ilmenite NaBiO3 [R-3]
functional: DFT-HSE06
theoretical direct band gap: 2.74 eV

Hf7Pt8AlGe8 [F-43m, cubic]
functional: DFT-r2SCAN
bulk modulus: 161 GPa